First-principles data

When BaBi2S4 in Cmcm, no. 63 is calculated with r2SCAN+rVV10, the hole mass (along c) is 0.62 m_e, the hole mass (along a) is 0.77 m_e and the hole mass (along b) is 1.9 m_e. We ran HSE06 on MgVO(PO4) in P-1, no. 2 and found that its computed band gap is 2.41 eV. We ran r2SCAN on Ba6PdPtAu2 in R3, no. 146 and found that its field gradient Vzz (Pd) is -0.28 ×10²¹ V/m², its field gradient's asymmetry (Pd) is 0.00, its quadrupole coupling size (Pd) is 4.41 MHz and its highest NQR line (Pd) is 1.32 MHz. We ran r2SCAN on BaAuInAl2 in I4mm, no. 107 and found that its states at the Fermi level is 0.38 per eV per atom.